{"compound": "free-standing rutile (P42/mnm) TiO2(110) slab with 6 cation layers", "system": "2×1 cell, bare, doped with 1 Ta for Ti and 1 N for O per 38 Å² cell, dopants in the middle layers", "method": "r2SCAN on r2SCAN+rVV10 geometries", "remark": "not checked against measurements", "solution energy (taking up monoclinic TaON and giving off rutile TiO2) [eV per Ta]": 0.622, "magnitude of the change on doping in the vacuum-level step [eV]": 0.13}